Computed values

crystal, space group, method, result
ZrPt8, I4/mmm, r²SCAN, density ρ 19.39 g/cm^3; formation energy ΔEcp relative to the most competing phases -35 meV/atom; E_coh 6.23 eV per atom; N(EF) 0.93 per eV per atom
ZnPt3O6, Cmmm, HSE, calculated E_gap 1.25 eV
CaSnF6, Fm-3m, HSE, calculated direct gap Eg^dir 8.09 eV; calculated band gap with SOC 8.08 eV
Ba2BiInS5, Cmc21, "AMSET without the carriers' screening of phonons (r2SCAN's bands fitted to HSE06's, with spin-orbit coupling)", "fraction of electron scattering due to polar phonons in the pure crystal at 900 K 92 %; n-type power factor anisotropy at 900 K (AMSET, best-axis peak over worst-axis value at the same doping) 54.0; maximum n-type power factor along the best axis at 900 K (AMSET) 11.9 μW/(cm K²); electrical conductivity σ calculated with AMSET for 10¹⁹ cm⁻³ electron doping at 900 K 4 S/cm; μn from AMSET at 900 K and 10¹⁹ electrons/cm³ 2 cm² V⁻¹ s⁻¹"